Calculated properties

We ran PET-MAD-S 1.6 (machine-learned potential) on InGaPAs [R3m, rhombohedral] (-2.4% biaxial strain in the (0001) plane) (remark: without LO-TO splitting) and found that its highest-frequency Γ mode without LO–TO splitting is 326 cm⁻¹.
When tungsten digermanide [I4/mmm, tetragonal] (at 3 GPa) is calculated with r2SCAN, the mean atomic volume is 14.8 Å³/atom.